r2SCAN+rVV10 with HSE06 band edges gives 1L-HfNCl/1L-PtTeSe an electron barrier from the lower sheet into the upper of 0.443 eV.
r2SCAN+rVV10 with HSE06 band edges predicts that 1L-WSi2N4/1L-Mo0.25W0.75S2 has an electron barrier from the lower sheet into the upper of 0.967 eV.
r2SCAN+rVV10 with HSE06 band edges gives 1L-ZrSe2/1L-MoTe2 an electron barrier from the lower sheet into the upper of -1.06 eV.
r2SCAN+rVV10 with HSE06 band edges gives 1L-BN/1L-Sb2Te3 an electron barrier from the lower sheet into the upper of 3.41 eV.
r2SCAN+rVV10 with HSE06 band edges gives 1L-WSi2N4/1L-SbI3 an electron barrier from the lower sheet into the upper of 1.09 eV.
r2SCAN+rVV10 with HSE06 band edges predicts that 1L-WS2/1L-MoTeSe has an electron barrier from the lower sheet into the upper of 0.368 eV.
r2SCAN+rVV10 with HSE06 band edges gives 1L-ZrNI/1L-ZrNBr an electron barrier from the lower sheet into the upper of 0.232 eV.
r2SCAN+rVV10 with HSE06 band edges gives 1L-HfNBr/1L-PbI2 an electron barrier from the lower sheet into the upper of 0.229 eV.
r2SCAN+rVV10 with HSE06 band edges gives SnSe2 on Cu2WS4 an electron barrier from the lower sheet into the upper of -1.16 eV.
r2SCAN+rVV10 with HSE06 band edges gives AlOCl on In2Se3-tet an electron barrier from the lower sheet into the upper of 2.59 eV.
r2SCAN+rVV10 with HSE06 band edges gives 1L-PtS2/1L-MoSSe an electron barrier from the lower sheet into the upper of -0.557 eV.
r2SCAN+rVV10 with HSE06 band edges gives 1L-InOCl/1L-ZrSe3 an electron barrier from the lower sheet into the upper of 0.0901 eV.
r2SCAN+rVV10 with HSE06 band edges gives 1L-YOI/1L-PtSe2 an electron barrier from the lower sheet into the upper of 1.64 eV.
r2SCAN+rVV10 with HSE06 band edges gives GaS on BiOI an electron barrier from the lower sheet into the upper of 1.25 eV.
r2SCAN+rVV10 with HSE06 band edges gives WSi2N4 on GaGeTe an electron barrier from the lower sheet into the upper of 0.741 eV.
r2SCAN+rVV10 with HSE06 band edges gives WSi2N4 on WSe2 an electron barrier from the lower sheet into the upper of 0.518 eV.